Within r2SCAN, Nb9Bi (P4/mmm) is found to have a crystallographic density D_x of 9.26 g cm⁻³, a decomposition energy ΔE_d (compound minus competing phases) of 75 meV atom⁻¹, a cohesive energy of 5.96 eV per atom and a D(E_F) of 0.93 per eV per atom.
PrNdW2N6 (P21/m) was studied in r2SCANh, where its crystallographic density D_x equals 7.54 g cm⁻³ and its decomposition energy ΔE_d (compound minus competing phases) equals 12 meV atom⁻¹.
Within r2SCAN, ZnInGaAs2S (Cm) is found to have a crystallographic density D_x of 5.07 g cm⁻³, a decomposition energy ΔE_d (compound minus competing phases) of 67 meV atom⁻¹ and a cohesive energy of 3.11 eV per atom.
Re3Ir (P63/mmc) was studied in r2SCAN, where its crystallographic density D_x equals 21.49 g cm⁻³, its decomposition energy ΔE_d (compound minus competing phases) equals -62 meV atom⁻¹, its cohesive energy equals 7.68 eV per atom and its D(E_F) equals 0.77 per eV per atom.
Cu2GaBSe4 (I-4) was studied in r2SCAN, where its crystallographic density D_x equals 5.64 g cm⁻³, its decomposition energy ΔE_d (compound minus competing phases) equals 37 meV atom⁻¹ and its cohesive energy equals 3.73 eV per atom.
Within r2SCAN, HfSnO3 (R3m) is found to have a crystallographic density D_x of 7.97 g cm⁻³, a decomposition energy ΔE_d (compound minus competing phases) of 144 meV atom⁻¹ and a cohesive energy of 6.33 eV per atom.
Within r2SCAN, kyawthuite (BiSbO4) (C2/c) is found to have a crystallographic density D_x of 8.31 g cm⁻³, a decomposition energy ΔE_d (compound minus competing phases) of -73 meV atom⁻¹ and a cohesive energy of 4.21 eV per atom.
Ir2PtInSn2 (Amm2) was studied in r2SCAN, where its crystallographic density D_x equals 12.87 g cm⁻³, its decomposition energy ΔE_d (compound minus competing phases) equals 47 meV atom⁻¹, its cohesive energy equals 5.15 eV per atom and its D(E_F) equals 0.25 per eV per atom.
Ti3O (R-3c) was studied in r2SCAN, where its crystallographic density D_x equals 4.88 g cm⁻³, its decomposition energy ΔE_d (compound minus competing phases) equals 15 meV atom⁻¹, its cohesive energy equals 5.74 eV per atom and its D(E_F) equals 0.43 per eV per atom.
rock-salt MgSe (Fm-3m) was studied in r2SCAN+rVV10, where its crystallographic density D_x equals 4.23 g cm⁻³, its decomposition energy ΔE_d (compound minus competing phases) equals -719 meV atom⁻¹ and its cohesive energy equals 3.73 eV per atom. As measured, it has a density of 4.2 g/cm³ (rock salt). As measured, MgSe (phase not stated) has a cohesive energy of 662 kJ/mol (heats of formation).
Within r2SCAN, Tl2MgNiAl10F36 (P-1) is found to have a crystallographic density D_x of 3.93 g cm⁻³, a decomposition energy ΔE_d (compound minus competing phases) of 7 meV atom⁻¹ and a cohesive energy of 5.19 eV per atom.
CaNi8F24 (R32) was studied in r2SCAN, where its crystallographic density D_x equals 4.12 g cm⁻³, its decomposition energy ΔE_d (compound minus competing phases) equals 35 meV atom⁻¹, its cohesive energy equals 4.01 eV per atom and its D(E_F) equals 0.18 per eV per atom.
Ta5AlSb2 (I4/mcm) was studied in r2SCAN+rVV10, where its crystallographic density D_x equals 13.58 g cm⁻³, its decomposition energy ΔE_d (compound minus competing phases) equals 45 meV atom⁻¹, its cohesive energy equals 6.58 eV per atom and its D(E_F) equals 0.37 per eV per atom.
Ba2ThTe4 (Pbam) was studied in r2SCAN+rVV10, where its crystallographic density D_x equals 5.87 g cm⁻³, its decomposition energy ΔE_d (compound minus competing phases) equals 21 meV atom⁻¹ and its cohesive energy equals 4.79 eV per atom.
Nb3Ga (Cmcm) was studied in PBEsol, where its crystallographic density D_x equals 8.63 g cm⁻³, its decomposition energy ΔE_d (compound minus competing phases) equals 24 meV atom⁻¹ and its D(E_F) equals 0.51 per eV per atom.
Within PBEsol, TiRe2Al (Fm-3m) is found to have a crystallographic density D_x of 12.93 g cm⁻³, a decomposition energy ΔE_d (compound minus competing phases) of 232 meV atom⁻¹ and a D(E_F) of 1.16 per eV per atom.
Li8Al6Ti6TaNb9O50 (P1) was studied in r2SCAN, where its crystallographic density D_x equals 4.15 g cm⁻³, its decomposition energy ΔE_d (compound minus competing phases) equals 84 meV atom⁻¹ and its cohesive energy equals 6.33 eV per atom.
Hf3B4Se (P-6m2) was studied in r2SCAN, where its crystallographic density D_x equals 11.38 g cm⁻³, its decomposition energy ΔE_d (compound minus competing phases) equals 72 meV atom⁻¹, its cohesive energy equals 6.87 eV per atom and its D(E_F) equals 0.11 per eV per atom.
Within revTPSS, Ag2ZnSiTe4 (I-42m) is found to have a crystallographic density D_x of 5.74 g cm⁻³.
Within r2SCAN, CuHg2AlTe4 (Pmn21) is found to have a crystallographic density D_x of 6.67 g cm⁻³, a decomposition energy ΔE_d (compound minus competing phases) of 9 meV atom⁻¹ and a cohesive energy of 2.49 eV per atom.
Na2LiTaNb2O6 (R3m) was studied in r2SCAN, where its crystallographic density D_x equals 6.68 g cm⁻³, its decomposition energy ΔE_d (compound minus competing phases) equals 38 meV atom⁻¹ and its cohesive energy equals 5.94 eV per atom.
Within r2SCAN, La4SbO4Cl (Cmmm) is found to have a crystallographic density D_x of 5.90 g cm⁻³, a decomposition energy ΔE_d (compound minus competing phases) of -24 meV atom⁻¹ and a cohesive energy of 6.33 eV per atom.
Within r2SCAN+U, Li2MgTiO4 (C2/m) is found to have a crystallographic density D_x of 3.44 g cm⁻³.
Within r2SCAN, Fe5B6 (Cmmm) is found to have a crystallographic density D_x of 6.60 g cm⁻³, a decomposition energy ΔE_d (compound minus competing phases) of 54 meV atom⁻¹, a cohesive energy of 5.68 eV per atom and a D(E_F) of 0.47 per eV per atom.